Computed values

Formula, System, Theory, Result
B3 (zinc blende) Al₀.₇₅Sc₀.₂₅N substitutionally doped with 8.33 cation% Ti and 8.33 anion% C, "σ = 0, single SQS configuration, Al₃₂Sc₁₂Ti₄C₄N₄₄", r2SCAN+rVV10, average effective coordination number of Al 4.0; mean interatomic distance from Al to its bonded neighbors 1.918 angstrom; average effective coordination number of Sc 4.0; mean interatomic distance from Sc to its bonded neighbors 2.075 angstrom; average effective coordination number of Ti 4.0; mean interatomic distance from Ti to its bonded neighbors 1.953 angstrom
layered hexagonal (held flat) Al0.67Sc0.33N with Y on 16.7% of the cation sites, "clamped to the wurtzite phase's (0001) plane at +1% biaxial strain, one quasi-random Al24Sc16Y8N48 cell", r2SCAN+rVV10, average effective coordination number of Al 3.6; mean interatomic distance from Al to its bonded neighbors 1.912 angstrom; average effective coordination number of Sc 4.5; mean interatomic distance from Sc to its bonded neighbors 2.101 angstrom; average effective coordination number of Y 4.7; mean interatomic distance from Y to its bonded neighbors 2.223 angstrom